First-principles data

Meep, on r2SCAN run on VFe2Si [Fm-3m], gap: HSE06, wavelength: 193, period: 100, width: 30, height: 150 finished: ER of the wire-grid polarizer (WGP) at 193 nm = 22.3 dB, wire-grid transmittance T at λ = 193 nm = 29 %
DFT-r2SCAN run on Cd2GeSiP4 [I-4], temperature: 300 finished: r2SCAN-BTE phonon thermal conductivity at 300 K, maximised over all directions = 13.10 W m-1 K-1, isotope-pure κph at T = 300 K, averaged over directions (BTE, r2SCAN) = 13.10 W m-1 K-1, τ_4ph⁻¹/τ_tot⁻¹ for heat-carrying modes (r2SCAN-BTE, T = 300 K) = 10.8 %, phonon mean free path at 50% cumulative lattice thermal conductivity at 300 K (BTE, r2SCAN) = 472.6 nm, lattice thermal conductivity along the a axis at 300 K from the Boltzmann transport equation with r2SCAN = 13.10 W m-1 K-1, κ_lat,b (300 K, BTE, r2SCAN) = 13.10 W m-1 K-1
DFT-PBEsol run on Cu3Y3Sb4 [I-43d] finished: net magnetic moment μ = 0.00 μB/atom
G₀W₀@r2SCAN run on Cs2PtI4 [P4/mmm], gap: G0W0 finished: calculated minimum direct G0W0 band gap without excitonic effects = 3.41 eV
r2SCAN+rVV10 run on CuNi2Ca2 [Cmce] finished: volume = 18.0 Å³ per atom
DFT-HSE06 run on NbO5P [P4/n] finished: calculated minimum vertical gap between the valence and conduction bands = 5.20 eV
DFT-r2SCAN run on NbK5O5 [Pbcm] finished: r2SCAN-BTE phonon thermal conductivity at 300 K, maximised over all directions = 1.12 W m-1 K-1
DFT-r2SCAN run on BeSnP2 [I-42d], (213) surface (remark: may be polar) finished: surface energy σ = 1.09 J m-2
r2SCAN+rVV10 run on Sr3GeO5 [I4cm] finished: volume = 14.6 Å³ per atom
PBEsol, with the gap widened to HSE06's run on calcite-type GaBO3 [R-3c], carriers: electrons finished: ε∞ (scissor-corrected to the HSE06 gap) = 3.4, static dielectric constant ε0 with a scissor correction to the HSE06 gap = 10.3
r2SCAN+rVV10 run on La3BaSe4 [R-3m] finished: enthalpy of formation = -2.29 eV per atom
AMSET without the carriers' screening of phonons (r2SCAN's bands fitted to HSE06's, with spin-orbit coupling) run on La2N2S [C2/c] finished: Fröhlich scattering fraction for holes in the impurity-free crystal at 600 K = 95 %, AMSET peak σS² along the most favorable axis divided by σS² along the least favorable axis at equal p-type doping and 600 K = 32.4, p-type PF_max (AMSET, best axis, 600 K) = 37.2 μW/(cm K²), electrical conductivity σ computed with AMSET for 10¹⁹ cm⁻³ hole doping at 600 K = 14 S/cm, μh (p = 10¹⁹ cm⁻³, 600 K, AMSET) = 9 cm²/(V s)
DFT-r2SCAN run on BiSc2O [P4/nmm] finished: density = 6.98 g cm⁻³, energy relative to the most stable decomposition products = 53 meV/atom, atomisation energy per atom = 5.29 eV per atom, N(EF) = 0.46 per eV per atom
DFT-PBEsol run on YCuSb2 [P4/nmm], (103) surface finished: vacuum work function = 4.22 eV
DFT-HSE06 run on SrAu2O4 [I41/a] finished: calculated minimum vertical gap between the valence and conduction bands = 3.27 eV, calculated fundamental gap including spin–orbit effects = 3.14 eV
DFT-r2SCAN run on Al4SiC4 [Pnma], temperature: 300 finished: r2SCAN-BTE phonon thermal conductivity at 300 K, maximised over all directions = 18.74 W m-1 K-1, isotope-pure κph at T = 300 K, averaged over directions (BTE, r2SCAN) = 17.89 W m-1 K-1, τ_4ph⁻¹/τ_tot⁻¹ for heat-carrying modes (r2SCAN-BTE, T = 300 K) = 5.0 %, phonon mean free path at 50% cumulative lattice thermal conductivity at 300 K (BTE, r2SCAN) = 62.8 nm, lattice thermal conductivity along the a axis at 300 K from the Boltzmann transport equation with r2SCAN = 18.01 W m-1 K-1, κ_lat,b (300 K, BTE, r2SCAN) = 18.74 W m-1 K-1
DFT-r2SCAN run on Ga8SbAs7(331) slab [F-43m] (remark: may be polar) finished: surface energy σ = 0.85 J m-2
Boltzmann equation in r2SCAN+U run on LiNiSnO4 [Imma] finished: relative contribution of phonon coherences to the lattice thermal conductivity at 300 K (BTE, r2SCAN+U) = 3.49 %, mean fractional linewidth ⟨Γ/ω⟩ at T = 300 K from the r2SCAN+U phonon Boltzmann equation = 2.35 %
DFT-HSE06 run on CuLaOSe [P4/nmm] finished: calculated minimum vertical gap between the valence and conduction bands = 2.72 eV, calculated fundamental gap including spin–orbit effects = 2.63 eV [measured: band gap 2.8 eV (ZrCuSiAs type)]
DFT-r2SCAN run on BeZn3O4(102) slab [I-42m] finished: surface energy σ = 1.20 J m-2
DFT-r2SCAN run on ZnNa2GeO4 [Pc] finished: lattice thermal conductivity along the a axis at 300 K from the Boltzmann transport equation with r2SCAN = 6.38 W m-1 K-1, κ_lat,b (300 K, BTE, r2SCAN) = 5.14 W m-1 K-1, r2SCAN BTE lattice thermal conductivity along c at 300 K = 7.21 W m-1 K-1, phonon mean free path at 50% cumulative lattice thermal conductivity at 300 K (BTE, r2SCAN) = 59.3 nm, isotope-pure κph at T = 300 K, averaged over directions (BTE, r2SCAN) = 6.43 W m-1 K-1, τ_4ph⁻¹/τ_tot⁻¹ for heat-carrying modes (r2SCAN-BTE, T = 300 K) = 10.0 %
DFT-r2SCAN run on Al2CaO4-II(010) slab finished: surface energy σ = 1.54 J m-2
DFT-r2SCAN run on Sr2Nb2O7 [C2/m] finished: ion-clamped dielectric constant = 3.22, lowest zone-centre optical mode frequency = 87 cm⁻¹, frequency of the highest optical mode at the Γ point (LO–TO splitting included) = 898 cm⁻¹
DFT-HSE06 run on IrSbTe [P2_13] finished: calculated minimum vertical gap between the valence and conduction bands = 1.61 eV